DFT results

Task: estimate the DFT-PBEsol result for intergranular diffusion of Au along the Σ9 (221)[1-10] symmetric tilt boundary in fcc Cu (remark: the same calculation in r2SCAN missed its lab check).
Answer: E(substitutional Au) − E(most stable Au state there) 0.00 eV, E(Au_Cu + V_Cu pair) − E(most stable Au state there) 0.21 eV and excess energy of interstitial or interstitialcy Au over the most favorable Au state there 0.95 eV

Task: estimate the LAK result for N on O's site in a stack of orthorhombic Hf0.5Zr0.5O2 between W(001) electrodes (9.0 Å from the electrode's outer plane at interface 2, in the orthorhombic Hf0.5Zr0.5O2, at a site bonded to 1 Hf + 2 Zr, 7.5×10¹³ per cm²) (remark: one site in one model).
Answer: q at EF of the electrode -1 e, Bader electrons gained by the electrode from the defect -0.22 and atoms-in-molecules (AIM) net charge on the nitrogen atom -1.70 e

Q: What does LAK on r²SCAN geometries give for an O atom (of a hydroxyl; neighbours Ga at 2.15 Å (which has 3 O), In at 2.30 Å (5 O), In at 2.40 Å (6 O); H at 0.973 Å; 0.97 Å from the defect) at interstitial H (charge -1; as a hydroxyl; nearest metals In at 2.5 Å, Ga at 2.6 Å, Ga at 2.7 Å, In at 2.8 Å and Ga at 2.9 Å) in amorphous InGaZnO4 (remark: such values missed their lab check; a learned potential made the glass; metals trap two of the electrons, and in HSE06 such forms are almost never as stable as charge +1)?
A: The C_Q (e²qQ/h) of ¹⁷O is -5.41 MHz and the quadrupolar asymmetry parameter ηQ is 0.35.

Task: estimate the PBEsol on r²SCAN+rVV10 geometries result for a free-standing ZrO2 slab (parent phase: tetragonal P42/nmc, orientation: (110), cation layers: 6) (indexed on a 3.6 × 3.6 × 5.2 Å cell, at -1.5% biaxial strain, bare) (remark: not checked against measurements; it may have no barrier to the lower form; only metastable).
Answer: γ_surf (mean of both faces, relative to the equally strained crystal) 1.73 J m⁻², ΔE vs. unstrained bulk m-phase (P21/c) 552.1 meV per cation and abs. face-to-face vacuum-level offset 0.01 eV

Task: estimate the harmonic transition-state theory on RPBE//rev-vdW-DF2 result for the reaction SiHF3* → SiF3* + H* on Ru(0001) (remark: it probably has a faster way to split; no saddle was found on the path).
Answer: log10 of the backward rate constant in site⁻¹ s⁻¹ at 300 °C and unit coverages 4.7 and log10 of the probability of reaction per surface impingement from the gas at 300 °C -3.7

Q: What does r²SCAN-D4//ωB97X-D3(BJ) give for gas-phase GaH(NH2)2 fragmentation yielding GaH(NH2) and NH2 (remark: not checked against measurements)?
A: The energy required to break the bond at T = 0 K is 3.65 eV.

Task: estimate the rev-vdW-DF2//r²SCAN+rVV10 result for HfCl4 adsorbed on bare CoSi2(111), ending in a Si-Co-Si trilayer (1.10 nm² cell) (remark: not checked against measurements).
Answer: E_ads of the molecule (negative = bound) -0.79 eV

Q: What does ωB97M-V//ωB97X-D3(BJ) give for gaseous MoO2Cl(OEt) (name: chloro(ethoxo)dioxomolybdenum) (remark: the ion is at best metastable)?
A: The energy change of the cation on relaxation from the neutral geometry is -0.73 eV.

Task: estimate the ωB97X-D3(BJ) result for gaseous AlH(OH) (name: hydrido(hydroxo)aluminium).
Answer: harmonic wave number ν̃ of vibration 1 of 6 in order of increasing energy 432 1/cm, harmonic wave number ν̃ of vibration 2 of 6 in order of increasing energy 539 1/cm, harmonic wave number ν̃ of vibration 3 of 6 in order of increasing energy 656 1/cm, harmonic wave number ν̃ of vibration 4 of 6 in order of increasing energy 833 1/cm, harmonic wave number ν̃ of vibration 5 of 6 in order of increasing energy 1840 1/cm and harmonic wave number ν̃ of vibration 6 of 6 in order of increasing energy 3961 1/cm

Q: What does DFT-r2SCAN give for an O atom (bonded to 2 In and 1 Ga; to 2 In, 1 Ga and 1 Zn without the defect; 2.99 Å from the defect) at an O vacancy (charge +2; the missing O was bonded to 3 In; nearest metals In at 2.5 Å, In at 2.5 Å, In at 2.5 Å, In at 3.3 Å and Zn at 3.4 Å) in amorphous indium gallium zinc oxide with an atomic ratio of In:Ga:Zn = 2:1:2 (remark: such values missed their lab check; a learned potential made the glass; includes a lasting rearrangement of the glass)?
A: The C_Q (e²qQ/h) of ¹⁷O is 4.41 MHz and the quadrupolar asymmetry parameter ηQ is 0.74.

Q: What does PBE0-D3(BJ) give for gaseous Rh(CO)4?
A: The μ is 0.00 D, the energy of the highest occupied molecular orbital is -5.67 eV, the calculated ε_LUMO − ε_HOMO is 2.13 eV, the ZPE is 82.8 kJ/mol, the standard molar entropy at 298 K is 416 J/(mol K) and the wavenumber of the strongest IR-active mode in the harmonic approximation is 2108 1/cm.

Q: What does ωB97M-V//r²SCAN+rVV10 give for aniline adsorbed on GaN(0001), with OH on three in four of the top Ga atoms and H2O on the rest (coverage 0.95 per nm², reacted: C6H8N (with H from the surface, unbound)) (remark: not checked against measurements; the slab has an unscreened polarization field; the surface is metastable, as it has a lower form; other products may be lower)?
A: The reactive adsorption energy relative to the gas-phase molecule (negative = exothermic) is -0.87 eV.

Task: estimate the r²SCAN with semicore states result for an O atom (bonded to 3 Ga at 1.80 to 1.93 Å) in amorphous indium gallium zinc oxide with an atomic ratio of In:Ga:Zn = 1:3:2 (defect-free, quenched sample 7) (remark: such values missed their lab check; a learned potential made the glass).
Answer: C_Q (e²qQ/h) of ¹⁷O 4.97 MHz

Q: What does DFT-r2SCAN give for Ru on Al's site in InAl7N8 (Cm) (an ordered alloy, on the 4b site with 4 N neighbours at a mean 1.90 Å) (remark: the spin is unsure)?
A: The m_loc(Ru), q = +2, PAW-sphere projection is 0.62 Bohr magnetons, the m_loc(Ru), q = 0, PAW-sphere projection is 0.69 Bohr magnetons and the m_loc(Ru), q = -2, PAW-sphere projection is 2.19 Bohr magnetons.

Task: estimate the PBEsol on HSE06 geometries result for the O self-interstitial (O(i)) in bixbyite diindium trioxide (Ia-3) (charge +1, spin 1/2, about C1 symmetry, nucleus: In with 6 O at 2.13 to 2.25 Å, 4.85 Å from the atom with the most spin).
Answer: quadrupolar coupling constant CQ of ¹¹⁵In -74.4 MHz and integrated spin magnetization in the atom's Voronoi volume 0.001 electrons

Task: estimate the LAK on r²SCAN geometries result for an O atom (bonded to 4 Zn at 1.93 to 2.05 Å) (the higher in coupling of 2 such) in a-GaZnO (Ga:Zn = 1:5) (defect-free, quenched sample 2) (remark: such values missed their lab check; a learned potential made the glass).
Answer: C_Q (e²qQ/h) of ¹⁷O 1.50 MHz